{"compound": "C2CrIn2Zr3", "space_group": "P3m1", "method": "r2SCAN", "transverse speed of sound in a polycrystal [km/s]": 3.519, "elastic Debye temperature [K]": 448.8}